{"formula": "Ba2SrO3", "sg": "P-3m1", "xc": "SevenNet-l3i5 (machine-learned potential)", "enthalpy of formation [eV per atom]": -2.56}
{"formula": "Sn2FeH6", "sg": "Fm-3m, cubic", "xc": "r²SCAN", "remark": "doubtful: it includes the strain energy of another functional's geometry", "enthalpy of formation [eV per atom]": 0.36}
{"formula": "SnSiO3", "sg": "R-3", "xc": "MACE-MPA-0 (machine-learned potential)", "enthalpy of formation [eV per atom]": -2.31}
{"formula": "Co2PtNiAs2", "sg": "P-62m, hexagonal", "xc": "PBEsol", "remark": "doubtful: it includes the strain energy of another functional's geometry", "enthalpy of formation [eV per atom]": -0.07}
{"formula": "SrBi3", "sg": "Pm-3m, cubic", "xc": "LDA", "enthalpy of formation [eV per atom]": -0.51}
{"formula": "Ca2FeNbO6", "sg": "Pmm2", "xc": "PBE", "enthalpy of formation [eV per atom]": -2.49}
{"formula": "NbMnB2", "sg": "Amm2", "xc": "r²SCAN", "remark": "doubtful: it includes the strain energy of another functional's geometry", "enthalpy of formation [eV per atom]": -0.56}
{"formula": "WMoO5", "sg": "I4mm, tetragonal", "xc": "LDA", "remark": "doubtful: it includes the strain energy of another functional's geometry", "enthalpy of formation [eV per atom]": -2.15}
{"formula": "dicalcium ruthenate", "sg": "Cmce, orthorhombic", "xc": "LDA", "remark": "doubtful", "enthalpy of formation [eV per atom]": -2.70}
{"formula": "Mg4Te3Se", "sg": "P-43m, cubic", "xc": "PET-OMat-S+D3(BJ) (machine-learned potential)", "enthalpy of formation [eV per atom]": -0.90}
{"formula": "Mg2GeSiO6", "sg": "R3, rhombohedral", "xc": "PBE", "enthalpy of formation [eV per atom]": -2.39}
{"formula": "Ba4ScNbSe8", "sg": "C2/m, monoclinic", "xc": "PBEsol", "remark": "doubtful: it includes the strain energy of another functional's geometry", "enthalpy of formation [eV per atom]": -1.63}